[DFT-HSE06] CrGaO3 (C2/c): magnitude of the largest Cr magnetic moment within atomic spheres = 2.46 μ_B
[DFT-r2SCAN] LaY2Mg6 (P6/mmm): L* value = 85, redness (a*) = 0.00, CIELAB b* = 2, colour coordinate C* (CIELAB) = 2
[DFT-r2SCAN] InIrRuHf (F-43m): DOS(EF) = 0.084 per eV per atom
[DFT-r2SCAN] AuMgCa (Pnma): volume = 24 Å³/atom